{"compound": "one indium atom incorporated on the silicon sublattice of TiSi at 5.0 Å below the Si/Ti-terminated (210) face", "system": "unit-cell axes b < c < a", "method": "BEEF-vdW on rescaled rev-vdW-DF2 geometries", "remark": "the same calculation in rev-vdW-DF2 missed its lab check on pure metals", "substitution energy of In for Si (In referenced to gas-phase InH3 minus 3/2 H2, Si to solid Si) [eV]": 0.52}